| crystal | symmetry | case | theory | result |
|---|---|---|---|---|
| ordered Ta₀.₅Nb₀.₅Mn₂ | F4̄3m, cubic | - | DFT (PBEsol) | near-Fermi-level density of states (DOS, window half-width ≈ 0.2 eV) 1.534 states/eV per atom; spin polarisation near the Fermi level -9.94 %; maximum atom-resolved spin moment 0.418 Bohr magnetons |
| NaHg₃ | Pm3̄m, cubic | same cell size and shape as NaPb₃ | LDA (VWN) | near-Fermi-level density of states (DOS, window half-width ≈ 0.2 eV) 0.343 states/eV per atom |
| HfZrSiPd | Pm, monoclinic | same cell size and shape as HfZrSiGe | DFT (r2SCAN) | near-Fermi-level density of states (DOS, window half-width ≈ 0.2 eV) 0.704 states/eV per atom |
| Ta | Im3̄m, cubic | - | optB86b-vdW | near-Fermi-level density of states (DOS, window half-width ≈ 0.2 eV) 1.336 states/eV per atom; average v_F 5.993 10⁵ m/s |